Computed values

We ran r²SCAN on a Zn atom (bonded to 4 O; 2.85 Å from the defect) at interstitial H (charge -1; as H on metal; nearest metals In at 1.7 Å, Zn at 2.8 Å, Ga at 3.6 Å and Ga at 3.8 Å) in amorphous InGaZnO4 of low density (4.75 g/cm³) (remark: not checked against measurements; a learned potential made the glass; usually not the lowest form at this charge; without the cell's charged background, about 0.2 eV higher per unit of positive charge; with the core hole its sign may differ) and found that its Zn 1s binding energy shift in the initial-state approximation, relative to the Zn mean in the pristine film is -0.03 eV and its ΔEB(Zn 1s, initial state) with respect to the same site in the defect-free cell is 0.05 eV.
When a Zn atom (bonded to 4 O; 3.64 Å from the defect) at interstitial H (charge -1; as a hydroxyl; nearest metals Ga at 2.5 Å, Zn at 2.7 Å, In at 2.8 Å, Ga at 3.4 Å and Zn at 3.6 Å) in amorphous In-Ga-Zn oxide (In:Ga:Zn = 1:1:4) is calculated with r²SCAN (remark: not checked against measurements; a learned potential made the glass; metals trap two of the electrons, and in HSE06 such forms are almost never as stable as charge +1; includes a lasting rearrangement of the glass; without the cell's charged background, about 0.2 eV higher per unit of positive charge; with the core hole its sign may differ), the Zn 1s binding energy shift in the initial-state approximation, relative to the Zn mean in the pristine film is -0.25 eV and the ΔEB(Zn 1s, initial state) with respect to the same site in the defect-free cell is 0.17 eV.
When a Zn atom (bonded to 4 O; 3.74 Å from the defect) at interstitial H (charge +1; as a hydroxyl; nearest metals Zn at 2.3 Å, Zn at 2.4 Å, Zn at 2.5 Å, Zn at 2.6 Å and Zn at 2.7 Å) in non-crystalline In-Zn oxide of metal composition In:Zn = 1:3 is calculated with r²SCAN (remark: not checked against measurements; a learned potential made the glass; without the cell's charged background, about 0.2 eV higher per unit of positive charge; with the core hole its sign may differ), the Zn 1s binding energy shift in the initial-state approximation, relative to the Zn mean in the pristine film is -0.04 eV and the ΔEB(Zn 1s, initial state) with respect to the same site in the defect-free cell is 0.06 eV.
When a Zn atom (bonded to 4 O; 2.82 Å from the defect) at interstitial H (charge +1; as a hydroxyl; nearest metals Zn at 2.6 Å, Ga at 2.7 Å, Zn at 2.8 Å, Zn at 2.8 Å and In at 2.9 Å) in amorphous multicomponent oxide with In, Ga and Zn cations in a mole ratio of 5:1:6 is calculated with r²SCAN (remark: not checked against measurements; a learned potential made the glass; without the cell's charged background, about 0.2 eV higher per unit of positive charge; with the core hole its sign may differ), the Zn 1s binding energy shift in the initial-state approximation, relative to the Zn mean in the pristine film is -0.52 eV and the ΔEB(Zn 1s, initial state) with respect to the same site in the defect-free cell is 0.15 eV.
When a Zn atom (bonded to 3 O and 1 H; to 4 O without the defect; 1.79 Å from the defect) at an O vacancy holding one H (charge +1; as H on metal; the missing O was bonded to 1 Ga and 2 Zn; nearest metals Ga at 1.9 Å, Zn at 2.0 Å, Zn at 2.6 Å, Zn at 2.8 Å and Zn at 2.9 Å) in non-crystalline Ga-Zn oxide of metal composition Ga:Zn = 1:5 is calculated with r²SCAN (remark: not checked against measurements; a learned potential made the glass; includes a lasting rearrangement of the glass; without the cell's charged background, about 0.2 eV higher per unit of positive charge; with the core hole its sign may differ), the Zn 1s binding energy shift in the initial-state approximation, relative to the Zn mean in the pristine film is 0.39 eV and the ΔEB(Zn 1s, initial state) with respect to the same site in the defect-free cell is 0.93 eV.